Experimentally, undoped AgCd2GaS4 (orthorhombic, Pmn21) has an optical gap of 2.15 eV (300 K).
Task: estimate the DD-RSH-CAM+SOC result for Hg substituting for Cd in AgCd2GaS4 (space group I-42m) (1 in 8).
Answer: computed largest gap near EF 2.472 eV and computed E_LUMO − E_HOMO 2.472 eV

Q: What does r2SCAN meta-GGA give for HfFe4Ge2 (space group P42/mnm)?
A: The V/N is 14.0 Å³ per atom.

Q: What does r2SCAN meta-GGA give for the neutral V_Zr defect (site 1 of 3) in SnZr5Sb2 (space group C2/c, monoclinic) (32-atom cell, μi = μi(pure element))?
A: The formation enthalpy is 1.71 eV.

Q: What does DFT (PBEsol) give for a (100) slab of SnNbTa (space group I4mm, tetragonal) (film 5.3 angstroms in thickness)?
A: The work function φ is 4.02 eV.

Q: What does DFT (PBEsol) give for the (11-20) surface of NaNdSe2 (space group R-3m) (4.2 Å film)?
A: The ionization energy is 4.48 eV.

Task: estimate the TM result for a (10-10) slab of Ni3Sr2 (space group P-3m1, trigonal) (film 3.5 angstroms in thickness) (remark: doubtful: it includes the strain energy of another functional's geometry).
Answer: surface energy γ 1.31 J/m^2

Task: estimate the DFT (PBEsol) result for Ga4InPSb4 (space group R3m, rhombohedral).
Answer: V/N 28.0 Å³ per atom

Q: What does HSE06 hybrid DFT give for a (010) slab of GaMg2Ba2 (space group C2/c, monoclinic) (film 11.1 angstroms in thickness)?
A: The computed band gap Eg is 0.00 eV.

Q: What does DFT (PBEsol) give for the (010) surface of La3NiSi3 (space group Imm2) (6.5 Å film)?
A: The DOS within ~0.2 eV of EF is 1.197 states/eV per atom.

Task: estimate the r2SCAN+D3(BJ) result for the S_Te defect (site 1 of 4) in Ta2ZrHfTe8 (space group P-3m1, trigonal) (substituted fraction x = 1/24).
Answer: unit-cell parameter a 3.830 angstrom, cell length c 27.03 angstrom, ⟨dNN⟩ (dopant site, 3-fold coordination) 2.432 angstrom and relative change in volume per atom -0.704 %

Task: estimate the HISS result for a 2D slab of CrLiBr4 (space group P2/m, monoclinic) (1 monolayer).
Answer: ionization energy 7.84 eV

Task: estimate the r2SCAN meta-GGA result for Zn3PdSr4 (space group Pmm2, orthorhombic).
Answer: unit-cell parameter a 4.523 angstrom, lattice parameter b 4.548 angstrom and cell length c 11.79 angstrom

Task: estimate the optPBE-vdW result for Ni2TeSe3 (space group R-3m).
Answer: V/N 21.3 Å³ per atom

Task: estimate the DFT (PBEsol) result for WNb3CN3 (space group P3m1, trigonal).
Answer: formation energy per atom -1.00 eV atom⁻¹

Task: estimate the mBEEF result for the neutral V_Ge defect in GaMgSrGe2 (space group I-4m2, tetragonal) (25-atom simulation cell).
Answer: DOS within ~0.4 eV of EF 0.264 states/eV per atom

Task: estimate the DFT (PBEsol) result for Ni2PdSi4 (space group R-3m, rhombohedral).
Answer: frequency of the lowest Γ-point optical mode (negative values denote imaginary frequencies) 84.71 cm^-1

Q: What does r2SCAN meta-GGA give for the Ga_Fe defect in Al6Fe (space group Cmcm, orthorhombic) (substituted fraction x = 1/4)?
A: The unit-cell parameter a is 7.500 angstrom, the lattice parameter b is 6.465 angstrom, the cell length c is 8.746 angstrom, the ⟨dNN⟩ (dopant site, 10-fold coordination) is 2.685 angstrom and the relative change in volume per atom is 3.590 %.

Task: estimate the r2SCAN+rVV10 result for the Pt_Co defect (site 1 of 3) in Ni3Co5 (space group Cmmm, orthorhombic) (substituted fraction x = 1/20).
Answer: DOS within ~0.4 eV of EF 0.849 states/eV per atom, spin polarisation near the Fermi level -68.52 %, net μ_spin per cell 44.21 Bohr magnetons and largest local magnetic moment (spin contribution) 1.998 Bohr magnetons

Q: What does DFT-LDA give for Pb3Se2Te (space group P-3m1, trigonal)?
A: The computed band gap Eg is 0.38 eV.

Q: What does BLYP give for LaYIrGa (space group Amm2)?
A: The DOS within ~0.2 eV of EF is 0.806 states/eV per atom and the average electron speed at the Fermi level is 3.184 10⁵ m/s.

Q: What does r2SCAN meta-GGA give for Ag3SbSe3Te (space group R3m, rhombohedral)?
A: The V/N is 36.3 Å³ per atom.

Q: What does DFT (PBEsol) give for Hf2CN (space group P4/nmm, tetragonal)?
A: The DOS within ~0.2 eV of EF is 0.189 states/eV per atom.

Q: What does DFT-LDA give for a (110) slab of Cu2PdPt (space group Fm-3m, cubic) (film 4.2 angstroms in thickness)?
A: The DOS within ~0.2 eV of EF is 1.332 states/eV per atom.

Q: What does HSE06 hybrid DFT give for a (010) slab of GaAuCa2 (space group Amm2, orthorhombic) (film 8.2 angstroms in thickness)?
A: The work function φ is 3.07 eV.